[B3LYP-D4/C-PCM] second intermediate of Ga-P bond breaking in the aqueous etching of GaP by H₃PO₄ (modeled with the Ga(OH)₂(H₂O)-PH₂ cluster), 4 further explicit waters, etchant at 1 mol/L, a path on which the metal first binds the new group; at this point: with the bond whole and a new group other than water on the metal: Ga-P bond distance (bond to the leaving group) = 2.419 Å